Calculations on monoclinic Ba6AsPo2I3 in C2/m with r2SCAN+rVV10 yield a DOS at the Fermi level (SOC included) of 0.40 per eV per atom.
Calculations on hexagonal zirconium iridium boride ZrIr3B2 in P6/mmm with r2SCAN yield a DOS at the Fermi level (SOC included) of 0.39 per eV per atom and an E_coh (SOC) of 6.81 eV atom⁻¹.
With r2SCAN+rVV10, we obtain for monoclinic barium cerium uranium arsenide Ba2CeUAs4 in P2/m a DOS at the Fermi level (SOC included) of 0.86 per eV per atom.
With r2SCAN, we obtain for Ta6Co16Si7 in Fm-3m a DOS at the Fermi level (SOC included) of 0.69 per eV per atom and an E_coh (SOC) of 5.72 eV atom⁻¹.
Calculations on orthorhombic Y5Sb4Se in Immm with r2SCAN+rVV10 yield a DOS at the Fermi level (SOC included) of 0.22 per eV per atom.
Calculations on orthorhombic lithium uranium titanium sulfide LiUTiS4 in Imma with r2SCAN yield a DOS at the Fermi level (SOC included) of 0.52 per eV per atom.
With r2SCAN, we obtain for monoclinic Pd4PtCu intermetallic in P2/m a DOS at the Fermi level (SOC included) of 1.31 per eV per atom.
With r2SCAN, we obtain for cubic In2Sn intermetallic in Fm-3m a DOS at the Fermi level (SOC included) of 0.21 per eV per atom.